DFT results

DFT-HSE06 run on wurtzite cadmium(II) sulfide in P63mc, hexagonal, Pb_Cd finished: zero-phonon line (ZPL) for electron capture at q = +1 = 1.38 eV, relaxation energy E_rel (electron capture, initial charge +1) = 0.53 eV, average phonon energy ⟨ħω⟩ for electron trapping at a defect of charge +1 = 35 meV, lower bound on the Huang–Rhys factor S for electron capture in charge state +1 = 15.2, classical electron capture barrier ΔEb (initial charge +1) = 0.34 eV, vertical emission energy for radiative electron capture by the +1 state = 0.85 eV